Simulation summary

α-cristobalite SiO2(101) slab bearing 4.9 single silanols (≡Si-OH) per square nanometer of surface, band of the bend of OH bonded to Ta (one mode per cell) at the reacting site after the step Ta-O-H* + HfCl4 → Ta-O-HfCl3* + HCl (earlier: TaCl5 binds at O-H and loses Cl as HCl, then H2O replaces the grafted group's Cl with OH, releasing HCl (four times)), cell area 1.6 nm²
functional: GGA-PBEsol
remark: not checked against measurements; the product may have lower forms; rough, from few k-points
absolute IR intensity A per cell (E ∥ surface, both directions summed): 120 km/mol

wurtzite ZnO in P63mc, Pt on Zn's site, net spin 1 μB at charge +1 and 0 μB at charge 0
functional: r²SCAN
remark: the spin is unsure; such values missed their lab check
reorganization energy in charge state +1, from the optimized geometry of charge state 0: 0.86 eV
S (q = +1, from the q = 0 geometry): 26
effective mode energy in charge state +1, one-dimensional +1/0 configuration coordinate: 28 meV
reorganization energy in charge state 0, from the optimized geometry of charge state +1: 0.79 eV
S (q = 0, from the q = +1 geometry): 31
effective mode energy in charge state 0, one-dimensional +1/0 configuration coordinate: 20 meV

AlH(CH3) adsorbed on Al-terminated θ-CuAl2(001) precovered with 2.2 dmap per nm², 1.83 nm² cell, dmap: 1-dimethylamino-2-propoxide
functional: rev-vdW-DF2
remark: the surface itself rearranges
minimum Al(ads)-Al(surf) bond distance: 2.62 Å
nearest surface Al distance from adsorbate H: 1.77 Å
Al–C bond length in the adsorbate: 1.99 Å
C–H bond length in the adsorbate: 1.10 Å
Al–H bond length in the adsorbate: 1.74 Å

periclase (magnesium monoxide), vacancy–F defect pair (Va_Mg–F_O), charge +1, spin 1, about Cs symmetry, nucleus: O with 5 Mg at 2.12 to 2.23 Å, with the most spin
functional: HSE06
remark: HSE06, which gave the structure, may spread the hole too far
p-projected spin magnetization within the atom's PAW sphere: 0.615 electrons

amorphous In-Zn-O with In:Zn = 1:2, Zn atom (bonded to 4 O; 2.52 Å from the defect) at interstitial H (charge +1; as a hydroxyl; nearest metals Zn at 2.5 Å, In at 2.6 Å, Zn at 2.6 Å, Zn at 2.6 Å and In at 3.0 Å)
functional: LAK on r²SCAN geometries
remark: such values missed their lab check; a learned potential made the glass; includes a lasting rearrangement of the glass
⁶⁷Zn C_Q: 27.0 MHz

amorphous HfO2 with 6.7 OH per nm², surface Hf atom (bonded to 6 O, and to O of the adsorbate; 3.0 Å below the adsorbate-free surface's top heavy atom) beside the adsorbed product of the step O-Hf(C5H5)(NMe2)2* + H2O → O-Hf(C5H5)(NMe2)(OH)* + HNMe2 (earlier: HfCp(NMe2)3 binds at O-H and loses NMe2 as HNMe2), coverage 0.84 per nm²
functional: HSE06 ΔSCF on r²SCAN+rVV10 geometries
remark: its lab check passed, but had no case like this; one small patch, and a learned potential made the glass; its calibration, in a metal, may not carry over; the product may have lower forms; less sure for a transition metal in a compound
Hf 4f7/2 BE (vs. E_vac of the adsorbate-free surface, one-point calibration to experiment): 21.04 eV

amorphous In-Ga-O with In:Ga = 2:1, In atom (bonded to 6 O; to 5 O without the defect; 2.07 Å from the defect) at an O vacancy (charge +2; the missing O was bonded to 3 In and 1 Ga; nearest metals Ga at 1.8 Å, In at 2.1 Å, In at 2.1 Å, In at 2.6 Å and Ga at 3.8 Å)
functional: LAK on r²SCAN geometries
remark: such values missed their lab check, which had only other elements; a learned potential made the glass; includes a lasting rearrangement of the glass
¹¹⁵In quadrupolar coupling constant C_Q: -174 MHz

amorphous InGaZnO4 quenched at 3 K/ps, O atom (bonded to 1 In, 1 Ga and 1 Zn; to 2 In, 1 Ga and 1 Zn without the defect; 2.78 Å from the defect) at an O vacancy holding one H (charge +1; as H on metal; the missing O was bonded to 1 In, 1 Ga and 1 Zn; nearest metals Zn at 1.8 Å, In at 2.0 Å, Ga at 2.5 Å, Ga at 3.3 Å and In at 3.7 Å)
functional: r²SCAN
remark: such values missed their lab check; a learned potential made the glass
oxygen-17 quadrupolar coupling C_Q: 4.55 MHz
EFG asymmetry parameter η: 0.87

wet-etch step in which H3PO4 in water breaks the Ti-O bond of the TiO2 cluster model Ti(OH)3-OTi(OH)3, 1 further explicit water, [etchant] = 1 M, path with the metal binding the incoming group first
functional: r²SCAN-D4/SMD//B3LYP-D4
remark: this method missed its lab check; in ωB97M-V/SMD it lies below a neighboring minimum, so is no barrier from that side; includes the metal's uptake of water; the metal may hold too few waters; forms with a further bridge, which can be much lower, were left out
free energy of the Ti–O bond-breaking transition state TS4 relative to the isolated reactants at 25 °C: -2.6 kJ/mol

an extra Ag atom in hydrogenated amorphous silicon carbonitride (SiCN:H) with 39% H, Fermi level at mid-gap
functional: r²SCAN+rVV10 on r²SCAN geometries
remark: not checked against measurements; the glass is a bond-switching model; no lower charge was tried
stable charge state q: -1 e

Mo3Si (trimolybdenum silicide) in #223, unsupported (111) film with a thickness of 0.74 nm, made, 11-layer slab, Si-terminated on both sides
functional: r²SCAN
remark: not checked against measurements
formation energy per atom relative to the bulk compound at 0 K (chemical potential of excess atoms taken from silicon in the diamond structure): 0.662 eV/atom
surface energy per nominal area at 0 K (excess atoms referenced to diamond-cubic Si): 2.69 J/m2

one silicon atom adsorbed on a 1T-phase SnS2 monolayer
functional: r²SCAN+rVV10
remark: not checked against measurements; may depend on the cell and k-mesh
Eb of the adatom relative to the free atom (negative = bound): -2.667 eV